| crystal | system | functional | remark | In 3d core-level binding energy shift relative to the In average in the defect-free film [eV] |
|---|---|---|---|---|
| amorphous InGaZnO4 quenched at 3 K/ps | In atom (neighbours O at 2.10, 2.12, 2.14, 2.16, 2.20 and 2.49 Å; nearest metal Ga at 3.34 Å; 2.63 Å from the defect) at interstitial H (charge +1; as a hydroxyl; nearest metals Zn at 2.4 Å, Zn at 2.5 Å, In at 2.6 Å, In at 2.8 Å and Ga at 3.3 Å) | HSE06 ΔSCF on r²SCAN geometries | not checked against measurements; a learned potential made the glass; without the cell's charged background, about 0.2 eV higher per unit of positive charge | 0.15 |